Simulation summary

Crystal & Space group & Theory & Remark & Result \\
\hline
K2Cs2H3Br & Pmmm, orthorhombic & PET-MAD-S 1.6 (machine-learned potential) & doubtful: the cell and its end members may not have kept one structure & energy of mixing from Cs4H3Br and K4H3Br in the Pmmm structure 40.35 meV/atom \\
palladium indium germanide Pd3In2Ge & P6/mmm, hexagonal & r2SCAN & - & density of states within about 0.2 eV of the Fermi level 0.516 states/eV per atom \\
GaAl3PNAs2 & Amm2, orthorhombic & v2-sregTM & - & calculated band gap 0.00 eV \\
Ca2O2BrCl & C2/m, monoclinic & r²SCAN+D3(BJ) & - & formation energy -2.41 eV/atom \\